{"formula": "MgZr₂Cu₃", "sg": "No. 164", "xc": "PBE", "B_0 [GPa]": 106}
{"formula": "DyMg8", "sg": "I4/mmm", "xc": "PBE", "B_0 [GPa]": 37}
{"formula": "BaCuP", "sg": "No. 198", "xc": "r²SCAN+rVV10", "B_0 [GPa]": 60}
{"formula": "TiW₅C₆", "sg": "No. 166", "xc": "r²SCAN", "B_0 [GPa]": 378}
{"formula": "HgPt₂Se₃", "sg": "No. 164", "xc": "r²SCAN", "B_0 [GPa]": 62}
{"formula": "Ru3As4Te2", "sg": "P21/c", "xc": "r²SCAN", "B_0 [GPa]": 140}
{"formula": "ReMnB", "sg": "No. 62", "xc": "PBE", "B_0 [GPa]": 319}
{"formula": "Zn₂InAlO₅", "sg": "No. 186", "xc": "r²SCAN", "B_0 [GPa]": 177}